low-density amorphous structure of InGaZnO4 at 5.24 grams per cubic centimetre, In atom (bonded to 4 O; 2.48 Å from the defect) at interstitial H (charge +1; as a hydroxyl; nearest metals Zn at 2.4 Å, In at 2.5 Å, In at 2.7 Å, In at 2.7 Å and Zn at 3.6 Å)
functional: DFT-r2SCAN
remark: not checked against measurements; a learned potential made the glass; without the cell's charged background, about 0.2 eV higher per unit of positive charge; with the core hole its sign may differ
initial-state In 1s binding-energy shift (relative to its element's mean in the defect-free film): 0.67 eV
initial-state In 1s binding-energy shift (relative to the same atom without the defect): 0.33 eV